DFT results

When SiH4 adsorbed on Si-terminated TaSi2(10-12) precovered with 3.9 N(CH3)2 per nm² (1.53 nm² cell) is calculated with r2SCAN+rVV10//rev-vdW-DF2 (remark: the same calculation in rev-vdW-DF2 missed its lab check on clean surfaces; the layer rearranges into a higher form than its reference, and a lower one may exist), the E_ads (negative if bound) is -0.36 eV.
We ran RPBE//rev-vdW-DF2 on MoBr4(ads) on Al-precovered Mo(110) with an Al areal density of 14.3 × 10^14 cm⁻² (1.12 nm² cell) (remark: the same calculation in rev-vdW-DF2 missed its lab check on clean surfaces; it may split as it lands) and found that its E_ads (negative if bound) is -2.04 eV.
When RuCp2 adsorbed on hydroxylated MgO(111), with 13.1 bridging OH per nm² (coverage 1.09 per nm², intact) is calculated with r2SCAN+rVV10 (remark: not checked against measurements), the adsorption energy E_ads (negative = exothermic) is -0.63 eV.
We ran HSE06-D3//r2SCAN+rVV10 on dicobalt hexacarbonyl tert-butylacetylene adsorbed on fluorinated bixbyite In2O3(111), with 3.4 bridging F per nm² (coverage 0.56 per nm², intact) (remark: not checked against measurements) and found that its adsorption energy E_ads (negative = exothermic) is -1.22 eV.